DFT results

CrAl2C2 (C2), (110) surface by r2SCAN -> surface energy σ 1.63 J/m2
(101) Ba₈SiO₆ surface (I4/mmm) by r2SCAN -> surface energy σ 0.45 J/m2
(134̄1) Bi₃Sr₃Ba₄KTe₃ surface (R3) by r²SCAN+rVV10 -> surface energy σ 0.63 J/m2
(110) indium sesquioxide surface (Pnma) by r2SCAN -> surface energy σ 0.82 J/m2
(110) intermetallic YPd₂ surface (Fd3̄m) by r2SCAN -> surface energy σ 1.35 J/m2
(111) chalcopyrite BeSiSb₂ surface (I4̄2d) by r²SCAN+rVV10 (remark: may be polar) -> surface energy σ 1.02 J/m2
(011̄2) intermetallic Co₃Ir₂Ga₄Al₂ surface (P3̄m1), without spin polarization by PBEsol -> surface energy σ 1.78 J/m2
Ca₆ZrO₈ (calcium zirconium oxide) (Fm3̄m), (210) face by r2SCAN -> surface energy σ 1.31 J/m2
Ag2Te2Se (R-3m), (100) surface by r²SCAN+rVV10 -> surface energy σ 0.44 J/m2
(112̄0) intermetallic Ca₆IrGa₂ surface (P6̄2m) by r2SCAN -> surface energy σ 0.60 J/m2
Pd₃Te₂ (palladium telluride) (R32), (011̄2) face by r2SCAN -> surface energy σ 0.62 J/m2
(112̄2) intermetallic Lu₂Mg₃Pb₃ surface (P6₃/mcm) by r2SCAN (remark: perhaps lowered by a distortion) -> surface energy σ 0.71 J/m2
blue gold (In₂Au), (111) face by r2SCAN -> surface energy σ 0.65 J/m2
(112̄2) intermetallic Ta₄Rh₃ surface (P6/mmm) by r2SCAN -> surface energy σ 2.59 J/m2
Bi₂MgTe₄ (bismuth magnesium telluride) (Cmc2₁), (001) face by r²SCAN+rVV10 -> surface energy σ 0.23 J/m2
Li₂PrNdTe₄ (lithium praseodymium neodymium telluride) (P2/m), (101̄) face by r2SCAN -> surface energy σ 0.40 J/m2
(0001) corundum-type rhodium sesquioxide surface by r2SCAN -> surface energy σ 1.60 J/m2
NdCo3Si2 (P6/mmm), (30-31) surface, no spin by r2SCAN -> surface energy σ 2.10 J/m2
Y₂AgAlO₅ (yttrium silver aluminum oxide) (P6̄m2), (0001) face by r2SCAN -> surface energy σ 1.10 J/m2
Ti3Sn (Fm-3m), (210) surface by r2SCAN -> surface energy σ 1.66 J/m2
(0001) GaNi₁₂Te₂₀Cl₃ surface (P3̄m1), without spin polarization by r²SCAN+rVV10 -> surface energy σ 0.06 J/m2
Hf₂Ta₂O₉ (hafnium tantalum oxide) (Ima2), (411) face by r2SCAN -> surface energy σ 1.44 J/m2
LuSc22MoSe24S24 (P1), (011) surface by r2SCAN -> surface energy σ 0.23 J/m2
Ca₅As₃ (calcium arsenide) (P6₃/mcm), (112̄1) face by r²SCAN+rVV10 -> surface energy σ 0.87 J/m2